Computed values

| crystal | symmetry | case | theory | remark | result |
|---|---|---|---|---|---|
| tetragonal LuAg2 | #139 | r2SCAN lattice parameters and atomic positions | r2SCAN + SOC + Boltzmann transport with a constant mean free path | the same calculation in r2SCAN missed its lab check | ordinary Hall effect (OHE) coefficient in a weak a-axis magnetic field at 295 K (negative for electrons) -2.97 ×10⁻¹⁰ m³/C; initial slope dρ_H/dB of the ordinary Hall resistivity at 295 K for B ∥ c (negative if electron-like) 3.16 ×10⁻¹⁰ m³/C; ordinary Hall effect (OHE) coefficient averaged over orientations at 295 K (weak field, negative for electrons) -0.926 ×10⁻¹⁰ m³/C |
| OCH3-functionalized α-cristobalite SiO2(101) (4.9 groups/nm²) | - | surface O atom (bonded to 2 Si; 2.3 Å below the surface's top heavy atom; one of 4 alike) | PBEsol ΔSCF on r2SCAN+rVV10 geometries | its lab check passed, but had no case like this | E_B(O 1s) (E_vac = 0, calibrated to one experimental line) 537.05 eV; O 1s BE shift from the substrate signal 0.19 eV |